Simulation summary

Experimentally, TiO2 (anatase, I41/amd) has an electron mass of 1 m_e (smallest effective mass, slightly oxygen-deficient). PBE gives TiO2-II in Pbcn (remark: doubtful) an electron effective mass m* of 2.02 m_e. PBEsol gives NaLaZr2O6 in P4/mmm (keeping the NaLaTi2O6 lattice) an electron effective mass m* of 0.50 m_e. Measurements on unstrained SiC (α, wurtzite, P63mc) find an electron mass of 0.6 m_e. GFN1-xTB (tight binding) gives 19H-SiC (-2.4% biaxial strain parallel to (0001)) an electron effective mass m* of 0.59 m_e. rev-vdW-DF2 gives Cs2RbYF6 in Fm-3m an electron effective mass m* of 0.46 m_e. PBE gives ordered Sc0.75In0.25N in Cmmm (-2.4% biaxial strain parallel to (001)) an electron effective mass m* of 0.30 m_e. vdW-DF-cx predicts that ordered MoSe0.25S1.75 in Cm (remark: doubtful) has an electron effective mass m* of 0.56 m_e. revPBE gives LaNaOS in P4/nmm an electron effective mass m* of 0.41 m_e. LDA gives InF3 in Pm-3m (-3.6% biaxial strain in the (001) plane) an electron effective mass m* of 0.43 m_e.